Compound & Symmetry & System & Theory & Remark & Result \\
\hline
VW & #65 & - & MS-B86bl & - & density of states within about 0.2 eV of the Fermi level 0.917 states/eV per atom; mean Fermi velocity 4.942 10⁵ m/s \\
MnCo4Ga5 & P4/mmm & - & AM05 & - & density of states within about 0.2 eV of the Fermi level 0.484 states/eV per atom; spin polarisation near the Fermi level -0.54 %; largest spin moment on one atom 2.353 μB \\
V3Nb3Ge2Si & P-62m & at 5 GPa & OFR2 & - & density of states within about 0.2 eV of the Fermi level 0.529 states/eV per atom; spin polarisation near the Fermi level -30.19 %; largest spin moment on one atom 1.139 μB \\
TiAu4 & I4/m & -2% biaxial strain in the (001) plane & LDA & doubtful: the average over energy may be far from the value at the Fermi level itself, and can even change the other way & density of states within about 0.2 eV of the Fermi level 0.687 states/eV per atom \\